DFT results

Calculations on the (010) surface of TiAl in C2/m (10.2 Å film) with DFT (PBEsol) yield a work function φ of 3.48 eV. With DFT-LDA, we obtain for Bi_{Sn} (site 5 of 6) in Sn6Ge3Si5 in No. 1 (1 of 12 replaced) (remark: doubtful: it includes the strain energy of another functional's geometry) an energy of substitution of 0.67 eV. With r2SCAN meta-GGA, we obtain for the (001) surface of bcc Fe in Im-3m (14.2 Å film) a calculated E_g of 0.00 eV. In experiments on bulk Fe (Im-3m), the band gap is 0 eV (a metal, no gap). Calculations on the (11-20) surface of B4N3P in P3m1 (4.0 Å film) with r2SCAN meta-GGA yield an ionisation energy of 5.22 eV. With DFT (PBEsol), we obtain for an ultrathin sheet of HfSeTe a length of lattice vector a of 3.798 Å and a thickness excluding van der Waals radii of 3.338 Å. Calculations on Mg4SSeTe2 in Pmm2 with DFT (PBEsol) (remark: doubtful) yield a directionally averaged hole effective mass (harmonic mean) of 0.702 mₑ. With vdW-DF2, we obtain for VSn2PtS8 in No. 3 a calculated E_g of 0.00 eV. With DFT-LDA, we obtain for B_{Si} (next to 1 C) in SnCSi6 in No. 111 (1 of 24 replaced) a length of lattice vector a of 5.272 Å, a c-axis length of 5.072 Å, an average distance from the impurity site to its closest neighbour of 1.702 Å and a change in cell volume per atom of -2.851 %. Calculations on LaYTaNbO8 in No. 5 with HSE06 hybrid DFT (remark: doubtful: it includes the strain energy of another functional's geometry) yield a formation energy referenced to the C2 phases of La2TaNbO8 and Y2TaNbO8 of 13.09 meV atom⁻¹. With DFT (PBE), we obtain for Hg_{Li} in LiGaTe2 in No. 160 (25% Hg doping) a calculated occupied-unoccupied gap of 0.000 eV. With TPSS, we obtain for W_{Ti} in osbornite (TiN) (1 of 16 replaced) a density of electronic states g(E) within roughly 0.4 eV on either side of the Fermi level of 0.415 states/eV per atom. Calculations on V_{Ca}^0 in LiCaN in No. 62 (24-atom supercell) with r2SCAN meta-GGA yield a calculated widest gap in the density of states around E_F of 1.239 eV and a calculated occupied-unoccupied gap of 0.000 eV.